{"formula": "MnCo4Sn6", "sg": "Cm", "xc": "DFT (r2SCAN)", "N(E_F) with SOC [per eV per atom]": 0.44}
{"formula": "beta-YbAlB4", "xc": "DFT (r2SCAN)", "N(E_F) with SOC [per eV per atom]": 0.46}
{"formula": "Sr2Pt3CuGe4", "sg": "P-4m2", "xc": "DFT (r2SCAN)", "N(E_F) with SOC [per eV per atom]": 0.42}
{"formula": "Y2Pt3Si", "sg": "R-3m", "xc": "DFT (r2SCAN)", "N(E_F) with SOC [per eV per atom]": 0.35, "cohesive energy E_c including the spin-orbit interaction [eV atom⁻¹]": 5.89}
{"formula": "U3Rh4Sn13", "sg": "Pm-3n", "xc": "DFT (r2SCAN)", "N(E_F) with SOC [per eV per atom]": 0.47}
{"formula": "RhPtCuZn", "sg": "F-43m", "xc": "DFT (r2SCAN)", "N(E_F) with SOC [per eV per atom]": 0.77, "cohesive energy E_c including the spin-orbit interaction [eV atom⁻¹]": 4.22}
{"formula": "LaPtAuAl2", "sg": "P4/nmm", "xc": "DFT (r2SCAN)", "N(E_F) with SOC [per eV per atom]": 0.60}
{"formula": "Pd8Au2S", "sg": "P-1", "xc": "DFT (r2SCAN)", "N(E_F) with SOC [per eV per atom]": 0.51}
{"formula": "ScMgPt2Ga2", "sg": "P-3m1", "xc": "DFT (r2SCAN)", "N(E_F) with SOC [per eV per atom]": 0.42}
{"formula": "TaW3Mo4", "sg": "Pmmm", "xc": "DFT (r2SCAN)", "N(E_F) with SOC [per eV per atom]": 0.41}
{"formula": "AuPb3", "sg": "I-42m", "xc": "DFT (r2SCAN)", "N(E_F) with SOC [per eV per atom]": 0.45}
{"formula": "Pt11Ga5", "sg": "P2/m", "xc": "DFT (r2SCAN)", "N(E_F) with SOC [per eV per atom]": 0.32}
{"formula": "RhPtCuGa", "sg": "F-43m", "xc": "DFT (r2SCAN)", "N(E_F) with SOC [per eV per atom]": 0.33}
{"formula": "Y6SnGe2S3", "sg": "C2/m", "xc": "DFT (r2SCAN)", "N(E_F) with SOC [per eV per atom]": 0.23}
{"formula": "Fe5Te4", "sg": "C2/m", "xc": "DFT (r2SCAN)", "N(E_F) with SOC [per eV per atom]": 0.37}
{"formula": "Mg2Pd9Sn", "sg": "P4/mmm", "xc": "DFT (r2SCAN)", "N(E_F) with SOC [per eV per atom]": 0.87}
{"formula": "Sc4NiIr2", "sg": "R-3m", "xc": "DFT (r2SCAN)", "N(E_F) with SOC [per eV per atom]": 0.55, "cohesive energy E_c including the spin-orbit interaction [eV atom⁻¹]": 5.60}
{"formula": "Ta2Mn4Al3C3", "sg": "C2/c", "xc": "DFT (r2SCAN)", "N(E_F) with SOC [per eV per atom]": 0.40, "cohesive energy E_c including the spin-orbit interaction [eV atom⁻¹]": 5.45}
{"formula": "Y3PdPt2Sn3", "sg": "P-62m", "xc": "DFT (r2SCAN)", "N(E_F) with SOC [per eV per atom]": 0.31}
{"formula": "Y2MnSn2", "sg": "C2/m", "xc": "DFT (r2SCAN)", "N(E_F) with SOC [per eV per atom]": 0.31}
{"formula": "LaYSbO2", "sg": "I4mm", "xc": "DFT (r2SCAN)", "N(E_F) with SOC [per eV per atom]": 0.15}
{"formula": "Y2CoSn2", "sg": "C2/m", "xc": "DFT (r2SCAN)", "N(E_F) with SOC [per eV per atom]": 0.42}
{"formula": "BaIrAgGa2", "sg": "P4/mmm", "xc": "DFT (r2SCAN)", "N(E_F) with SOC [per eV per atom]": 0.26}
{"formula": "La6Sb2AsTe3", "sg": "C2/m", "xc": "r2SCAN+rVV10", "N(E_F) with SOC [per eV per atom]": 0.43}